Q: What does DD-PBE0 on HSE06 geometries give for B on Al's site next to a vacancy of Al in wurtzite AlN (space group P63mc) (charge 0, spin 3/2, about C1 symmetry)?
A: The total aluminum spin population is 0.02 electrons, the total boron spin population is -0.01 electrons and the total nitrogen spin population is 3.00 electrons.

Q: What does DD-PBE0 on HSE06 geometries give for an iron substitutional on aluminum (Fe(Al)) in α-alumina (space group #167) (charge state -1, total spin 2, approximate point group C1)?
A: The total aluminum spin population is 0.01 electrons, the total iron spin population is 3.69 electrons and the total oxygen spin population is 0.30 electrons.